Simulation summary

## Pca2₁ HfO2 with Ca on 6.25% and Mo on 6.25% of the cation sites, stress-free, one SQS (Hf28Ca2Mo2O64), homogeneous switching, polar layers become spacers and spacers become polar
r2SCAN meta-GGA results
remark: the same calculation in r2SCAN+rVV10 missed its lab check; another path to the same state is lower; real films switch at far lower fields
intrinsic coercive field from the maximum slope of the switching path, forward: 15.4 MV/cm
intrinsic coercive field for backward switching, from the steepest slope of the energy path: 13.1 MV/cm

## gas-phase dissociative electron attachment e⁻ + GaMe(NMe2) → GaMe + NMe2⁻
PBE0-D3(BJ)//ωB97X-D3(BJ) results
remark: not checked against measurements
thermochemical reaction threshold ΔE(0 K): 1.14 eV

## bare (111)-oriented copper surface, C atom (bonded to 3 H and C; one of 2 alike) of intact adsorbed acetylacetone (enol), adsorbed at an areal density of 1.14/nm²
RPBE ΔSCF on r2SCAN+rVV10 geometries results
remark: not checked against measurements
core-level C 1s binding-energy shift (relative to C bonded to 3 H and C in gaseous Hacac, 1.50 Å from its heavy neighbour, after adding the adsorbate-free surface's work function): -1.22 eV

## layered hexagonal (held flat) GaN with Ca on 8.33% of the cation sites and Ti on 8.33% of the cation sites, stress-free, one quasi-random Ga40Ca4Ti4N48 cell
DFT (PBEsol) results
remark: not checked against measurements
energy relative to the wurtzite phase: 325.6 meV per formula unit

## pristine TiN(100), reaction Mo(PhEt)2 → C16H19Mo* + H* (by C-H scission, on the surface's metal atoms; Mo(PhEt)2 = bis(ethylbenzene)molybdenum) at a full inhibitor layer of aniline (bound by aniline → C6H6N* + ½ H2; 4.5 per nm²), 1.78 nm² slab cell, gas phase at 10 Pa
transition-state theory on rev-vdW-DF2//r2SCAN+rVV10 results
remark: not checked against measurements; a structure isn't fully relaxed; from a constrained structure, not a true saddle; the final products' energy is unknown; with estimated vibrations
log10 of the net rate per site in s⁻¹ at 150 °C, ignoring competing reactions: -47.9
log10 of the net rate per site in s⁻¹ at 250 °C, ignoring competing reactions: -39.1
log10 of the net rate per site in s⁻¹ at 350 °C, ignoring competing reactions: -33.1

## gas-phase dissociative electron attachment e⁻ + SeH(tBu) → SeH + tBu⁻
r2SCAN-D4//ωB97X-D3(BJ) results
remark: not checked against measurements
thermochemical reaction threshold ΔE(0 K): 2.52 eV

## Y/V co-substituted rutile TiO2 (1 Y and 1 V per 8 f.u., each replacing one Ti), lowest-energy arrangement identified, zero stress, space group Cm (No. 8), axes of the ideal rutile cell with a ≤ b
DFT-LDA results
remark: the same calculation in PBEsol on the r2SCAN+rVV10 structure missed its lab check; functionals give different forms of the rutile cell
ε∞ along a: 6.46
high-frequency dielectric constant along b: 6.46
c-axis electronic dielectric constant: 7.23

## amorphous TiO2 with 4.1 OH per nm², reaction O-H* + Ru(tmm)(CO)3 → O-Ru(CO)3(tmm·H)* (Ru(tmm)(CO)3 = tricarbonyl(trimethylenemethane)ruthenium) at a full inhibitor layer of 3-hexyne (bound by hexyne + H* → C6H11*; 2.7 per nm²), less one molecule per cell,, 1.46 nm² cell, gas at 10 Pa
transition-state theory on HSE06-D3(BJ)//r2SCAN+rVV10 results
remark: not checked against measurements; one patch of a glass that a learned potential made; the product can fall back, so it assumes a further step that takes 1 s; with estimated vibrations
log10 of the net rate per site in s⁻¹ at 150 °C, ignoring competing reactions: -8.6
log10 of the net rate per site in s⁻¹ at 250 °C, ignoring competing reactions: -8.9
log10 of the net rate per site in s⁻¹ at 350 °C, ignoring competing reactions: -9.7